DFT results

Within r2SCAN meta-GGA, CaAgP (space group #62) is found to have a nearest neighbours (Ag–P) of 2.66 Å and a nearest neighbours (Ca–P) of 2.93 Å.
Within r2SCAN meta-GGA, Ca₃Ga₂Si₂ (space group #71) is found to have a states at the Fermi level of 0.24 per eV per atom.
Cs₂Hg₂P₂Se₆ (space group #12) was studied in r2SCAN+rVV10, where its field gradient Vzz (Cs) equals 2.95 ×10²¹ V/m², its field gradient's asymmetry (Cs) equals 0.45, its quadrupole coupling size (Cs) equals 0.244 MHz, its highest NQR line (Cs) equals 0.051 MHz, its field gradient Vzz (P) equals -1.65 ×10²¹ V/m² and its field gradient's asymmetry (P) equals 0.11.
La₂RuAgZn (space group #11) was studied in r2SCAN meta-GGA, where its reflectance (450 nm) equals 57 %, its reflectance (550 nm) equals 57 %, its reflectance (633 nm) equals 57 % and its reflectance (650 nm) equals 57 %.
RbCa₂IO₆ (space group #58) was studied in r2SCAN shifted to the HSE06 gap, where its onset of direct absorption at 1 per μm equals 5.39 eV, its calculated onset above band gap equals 0.70 eV, its onset of direct absorption at 10 per μm equals 5.92 eV, its direct absorption at 589 nm equals 0.00 per μm and its efficiency of an ideal solar cell 0.5 μm thick by direct absorption equals 0.0 %.
Y3Ge2S (space group Immm) was studied in r2SCAN meta-GGA, where its interband ε2 (3 eV) equals 7.8 and its interband ε2 (5 eV) equals 7.0.
Zr₂AuP (space group #166) was studied in r2SCAN meta-GGA, where its states at Fermi level with spin-orbit coupling equals 0.40 per eV per atom.
Na₂TeCl₆ (space group #148) was studied in r2SCAN+rVV10, where its mean electron mass equals 4.40 electron masses.
Y3Cu3Ga (space group C2/m) was studied in r2SCAN meta-GGA, where its reflectance (450 nm) equals 40 %, its reflectance (550 nm) equals 59 %, its reflectance (633 nm) equals 63 % and its reflectance (650 nm) equals 64 %.
HfTiNb (space group #164) was studied in r2SCAN meta-GGA, where its net moment equals 0.00 μB per atom.
Pb2NiNpO8 (space group Cmmm) was studied in r2SCAN+U, where its volume equals 13.4 Å³ per atom.
Within r2SCAN meta-GGA, Nb2Ni3Rh3 (space group Pmmm) is found to have a permittivity at 633 nm (ε1) of 9.1 and a permittivity at 633 nm (ε2) of 50.